Simulation summary

Formula, Case, Functional, Remark, Result
cyclo-CH(SiCl)CHCHCHCH_ads at the Co/Si-terminated CoSi2(110) surface, -, RPBE//rev-vdW-DF2, the same calculation in rev-vdW-DF2 missed its lab check, "formation energy relative to HCl(g), SiH4(g), CH4(g) and H2(g) 5.69 eV"
gaseous SiMe3(iPr), name: isopropyltrimethylsilane, ωB97M-V//ωB97X-D3(BJ), -, cation relaxation energy (E_relaxed − E_neutral geometry) -1.01 eV